Simulation summary

| crystal | symmetry | functional | result | measured |
|---|---|---|---|---|
| PbHgSSe | Pmm2, No. 25 | PET-OMAD-S (machine-learned potential) | enthalpy of formation -0.26 eV per atom | - |
| defect chalcopyrite HgGa₂Se₄ | I4̄, No. 82 | HSE06@PBE | computed energy band gap 1.78 eV | band gap = 1.95 eV (single crystal, photoelectric measurements) |